Simulation summary

## gaseous TeH(hmds), name: (bis(trimethylsilyl)amido)hydridotellurium
ωB97X-D3(BJ) results
distance between the central Te atom and a coordinating H atom: 1.664 Å
r(Te-N): 2.010 Å
H–Te–N interatomic angle: 97 deg